First-principles data

zinc-blende magnesium telluride, [001] axis strained uniaxially by +1% by DFT (PBEsol) (remark: without LO-TO splitting) => maximum zone-center phonon frequency (no LO-TO splitting) 239 cm^-1 [observed: unstrained MgTe (phase not stated): zone-centre TO phonon 235 cm⁻¹ (300 K, Raman spectroscopy)]
SrNiGaGe2 (I4mm) by hybrid DFT (HSE06) => E_f -0.47 eV per atom